Computed values

## Rb4AuICl2 (P2/m), neutral I vacancy, 32-atom cell, from the pure elements
r²SCAN+D3(BJ)-ATM results
remark: doubtful: it includes the strain energy of another functional's geometry
energy of formation: 4.05 eV

## VZrHfS6, Ta_V defect in a sheet, 1 out of 4
DFT-PBEsol results
net μ_spin per cell: 4 μB
max. atomic spin moment ms: 1.104 μB

## Au5Sn2Sb2 (C2/m), (010) surface, 6.7 Å film
hybrid DFT (HSE06) results
remark: doubtful: it includes the strain energy of another functional's geometry
specific surface energy: 0.38 J m⁻²

## AlAg (P63/m), (0001)-oriented surface, 9.4 Å thin film
DFT (r2SCAN) results
distance between the top and bottom atomic planes of the slab: 7.027 Å

## Sn2CuAs3 (Cc), S_As defect (site 2 of 3), 1 out of 18
DFT (LDA) results
remark: doubtful: it includes the strain energy of another functional's geometry
substitution energy E_sub: -0.01 eV

## thortveitite (Sc2Si2O7) (C2/m), Ru substituting for Sc, 1 in 8
DFT (r2SCAN) results
net μ_spin per cell: 1 μB
max. atomic spin moment ms: 0.734 μB

## GaCs3F6 (R-3), (11-20)-oriented surface, 6.7 Å thin film
DFT (LDA) results
remark: doubtful: it includes the strain energy of another functional's geometry
specific surface energy: 0.30 J m⁻²

## Ag3SeF2 (Immm)
DFT-PBEsol results
formation enthalpy: -0.65 eV per atom

## Ge2Sb2SeTe4 (Cm), (010)-oriented surface, 11.8 Å thin film
HSEsol results
VBM depth below vacuum: 4.99 eV

## NiCo4 (I4/m), (110)-oriented surface, 7.7 Å thin film
vdW-DF-C09 results
magnetization M: 1.49 μB/atom

## Sb2SSe2 (R-3m), 2D sheet, 2-layer
r²SCAN+D4 results
cleaving energy: 0.26 J m⁻²

## Al3LuC3 (P63/mmc), neutral Va_Lu defect, 56-site supercell
DFT-PBEsol results
calculated energy gap between occupied and unoccupied states: 0.000 eV

## SnTi2N (R3m), (11-20)-oriented surface, 6.1 Å thin film
DFT (LDA) results
remark: doubtful: it includes the strain energy of another functional's geometry
specific surface energy: 1.92 J m⁻²

## Al3PdLa3Si2 (P31m), neutral Al_Si defect, 27-site supercell
DFT (r2SCAN) results
average outward displacement of the defect's nearest neighbors: 0.018 Å
largest atomic shift in the host crystal: 0.086 Å

## TaHf4Se10 (P-3m1), Bi_Hf defect (site 1 of 2), 6.25% Bi doping
rVV10 results
density of states within about 0.4 eV of the Fermi energy: 0.266 states/eV per atom

## Li2MgSiSTe3 (Cm)
DFT (LDA) results
CBM effective mass: 0.35 m0